Simulation summary

Q: What does r²SCAN+D4 give for Ag4In (space group I4/m)?
A: The computed bandgap energy is 0.00 eV.

Task: estimate the AM05 result for RbIO3 (space group R3m) (on the lattice of CsIO3).
Answer: mean clamped-ion dielectric constant 3.116, mean long-wavelength refractive index 1.765 and refractive index difference ne − no -0.129

Q: What does r²SCAN give for perovskite Ti3AlC?
A: The lattice constant a is 4.167 Å, the volumetric mass density is 4.190 g/cm³, the average distance from each atom to its closest neighbor is 2.256 Å, the minimum first-shell distance around C is 2.084 Å and the maximum distance from C to its first-shell neighbors is 2.084 Å.
In the lab, it shows a = 4.16 Å (perovskite).

Task: estimate the HSE result for LaMn2AlGaC (space group No. 99).
Answer: DOS within ~0.4 eV of EF 0.358 states/eV per atom, spin polarisation near the Fermi level -3.58 % and highest spin magnetic moment among all atomic sites 3.463 μB